Calculated properties

At the PBE level, tetragonal Li₄TeI₂ (P4̄2m) shows a net magnetization of 0.0 μB per atom.

At the r²SCAN level, rhombohedral Sc₂Co₃Si (R3̄m) shows a net magnetization of 0.4 μB per atom.

At the r²SCAN level, monoclinic YbNi₂H₇ (C2/m) shows a net magnetization of 0.0 μB per atom.

At the r²SCAN level, orthorhombic RbSb (P2₁2₁2₁) shows a net magnetization of 0.0 μB per atom.

According to r²SCAN, hexagonal SrHgBi (P6̄m2) has a net magnetization of 0.0 μB per atom.

At the PBE level, cubic Hf₃Ir (Pm3̄n) shows a net magnetization of 0.0 μB per atom.

According to r²SCAN, orthorhombic BeB₄O₄N₂ (C222) has a net magnetization of 0.0 μB per atom.

At the r²SCAN level, orthorhombic AlVO₄ (aluminum vanadate) (Cmcm) shows a net magnetization of 0.0 μB per atom.

At the rev-vdW-DF2 level, triclinic SOCl₂ (thionyl chloride) (P1̄) shows a net magnetization of 0.0 μB per atom.

At the PBE level, hexagonal U₂FeP₂ (P6₃/mmc) shows a net magnetization of 0.0 μB per atom.

At the r2SCAN+rVV10 level, rhombohedral CsTlPb₂F₆ (R3) shows a net magnetization of 0.0 μB per atom.

According to r²SCAN, tetragonal LaCuSn₂ (P4/nmm) has a net magnetization of 0.0 μB per atom.

At the r²SCAN level, YAgSn (P63mc) shows a net magnetization of 0.0 μB per atom.

According to PBE, Y2Cu3Be14 (R3m) has a net magnetization of 0.0 μB per atom.

According to r²SCAN, tetragonal NbAl₄ (I4/m) has a net magnetization of 0.0 μB per atom.

According to r²SCAN, MnCuZn (I4mm) has a net magnetization of 0.0 μB per atom.

According to r²SCAN, tetragonal CaY₂S₂F₄ (I4/mmm) has a net magnetization of 0.0 μB per atom.

At the r2SCAN+U level, CsK2Fe3F12 (Pmma) shows a net magnetization of 0.0 μB per atom.

At the r²SCAN level, tetragonal AgCuS (silver copper sulfide) (P4/nmm) shows a net magnetization of 0.0 μB per atom.

At the r²SCAN level, tetragonal EuCu₂Ge₂ (I4/mmm) shows a net magnetization of 0.0 μB per atom.

According to PBE, cubic MgV₇H₈ (Fm3̄m) has a net magnetization of 0.0 μB per atom.

According to r2SCAN+rVV10, tetragonal BaCr₂Te₂ (I4/mmm) has a net magnetization of 0.0 μB per atom.

At the PBE level, hexagonal Li₂Pd (P6/mmm) shows a net magnetization of 0.0 μB per atom.

According to r²SCAN, perovskite potassium copper fluoride (I4/mcm) has a net magnetization of 0.0 μB per atom.